crystal & space group & method & remark & formation energy [eV atom⁻¹] \\
\hline
ordered Si0.5Ge0.5 & No. 15 & r2SCAN & doubtful: it includes the strain energy of another functional's geometry & 0.01 \\
thorium manganese selenide ThMnSe3 & No. 63 & r2SCAN & not the ground state & -1.59 \\